{"compound": "trigonal Al₃N₂P", "space_group": "P3m1", "system": "neutral antisite P on the Al sublattice (PAl) (next to 3 N), 24-atom cell, from the pure elements", "method": "revPBE", "remark": "doubtful: it includes the strain energy of another functional's geometry", "ΔEf [eV]": 4.40}
{"compound": "tetragonal BTO", "space_group": "P4mm", "system": "neutral antisite Ti on the Ba sublattice (TiBa), 40-atom cell", "experiment": "undoped BaTiO3 (P4mm): band gap = 3.3 eV", "method": "PW91", "remark": "doubtful: the moment doesn't fit the electron count, so bands are partly filled on this k-mesh", "calculated largest eigenvalue gap in the neighborhood of the Fermi level [eV]": 2.292, "calculated HOMO-LUMO energy gap ΔEHL [eV]": 0.000}
{"compound": "orthorhombic intermetallic Sr₃Ca₃Hg₄", "space_group": "Amm2", "method": "DFT-PBEsol", "heat of formation [eV per atom]": -0.49}
{"compound": "zirconium nitride bromide", "system": "S dopant on a Br site (SBr) in a sheet, 25% S", "method": "DFT-PBEsol", "thickness excluding van der Waals radii [Å]": 6.579, "doped-site bond distance d_avg, averaged over the 6 nearest neighbours [Å]": 2.874, "per-atom area change ΔA/A0 [%]": -1.168}